La<sub>2</sub>GeMoO<sub>8</sub> (I-4) ((001)-plane biaxial strain: +1.6%) was studied in HSE06, where its theoretical band gap equals 3.91 eV.
Within HSE06, Sc<sub>2</sub>SeS (R3m) is found to have a theoretical band gap of 0.00 eV.